Calculated properties

Formula	Symmetry	System	Functional	Result
monoclinic La6Te3SeS2	C2/m	-	PET-MAD-S 1.6 (machine-learned potential)	E_form -2.11 eV/atom
orthorhombic AuAg (110)	Pmma	12.2-Å-thick slab	HSEsol	theoretical band gap E_g 0.00 eV